Simulation summary

We ran MEAM (force field) on rock-salt TiN (Fm-3m) (-1.5% biaxial strain in the (001) plane) and found that its lowest optical phonon at the zone centre (negative if imaginary) is 507.6 cm⁻¹. When CrMoN2 (P3m1) is calculated with MACE-MPA-0 (machine-learned potential), the lowest optical phonon at the zone centre (negative if imaginary) is 114.6 cm⁻¹. We ran PET-OMat-S (machine-learned potential) on cubic antiperovskite Ni3ZnN and found that its lowest optical phonon at the zone centre (negative if imaginary) is 141.2 cm⁻¹. When CaGa2As2 (R-3m) (+1% uniaxial strain along [11-20]) is calculated with PET-OMAD-S (machine-learned potential), the lowest optical phonon at the zone centre (negative if imaginary) is 72.36 cm⁻¹. When an ultrathin sheet of NaBiCl4 is calculated with PET-OMat-S (machine-learned potential), the lowest optical phonon at the zone centre (negative if imaginary) is 40.17 cm⁻¹. We ran Stillinger-Weber (force field) on CdHgSe2 (P-4m2) (-1.5% biaxial strain in the (001) plane) and found that its lowest optical phonon at the zone centre (negative if imaginary) is 82.50 cm⁻¹. When hexagonal GaN is calculated with PBE, the lowest optical phonon at the zone centre (negative if imaginary) is 137.4 cm⁻¹, the mean electronic relative permittivity is 5.991 and the long-wavelength refractive index (mean over directions) is 2.448. When it is measured, the electronic permittivity is 5.4 (wurtzite) and the refractive index is 2.5 (wurtzite). When MoAg (Cmmm) (+2.25% shear strain between [010] and [100]) is calculated with PBEsol, the lowest optical phonon at the zone centre (negative if imaginary) is 71.63 cm⁻¹.